Simulation summary

According to DFT-LDA, YGa3 in Pm-3m has a ΔHf of -0.6 eV/atom.
According to PBEsol+D3(BJ), InGaAsSb in R3m has a ΔHf of -0.1 eV/atom.
According to PET-OMat-S (machine-learned potential), a two-dimensional crystal of InGaSe2 (+1.6% in-plane uniaxial strain perpendicular to the shortest lattice vector) has a wavenumber of the lowest-lying optical phonon at the Brillouin zone centre (negative if imaginary) of 41.98 1/cm.
At the GFN1-xTB (tight binding) level, CoNi3Si8 in Pm-3m ((001) in-plane biaxial strain of -0.5%) shows a volume of 14 A^3/atom.